DFT-PBEsol predicts that neutral H in an interstitial position in Cs2NaAlCl6 (Fm-3m, #225) (30-atom cell, from the pure elements) has a formation energy of 2.35 eV.